Computed values

hexagonal Pd₂Ge [P6̄2m] by derived from r2SCAN and from the RPA on formation and cohesion (on r2SCAN's orbitals) → discrepancy in energy of formation between the random-phase approximation and the exchange-correlation functional 0.04 eV per atom